trigonal Rb2Pb2Ge2O7 (No. 164) was studied in r²SCAN, where its bulk modulus equals 42 GPa.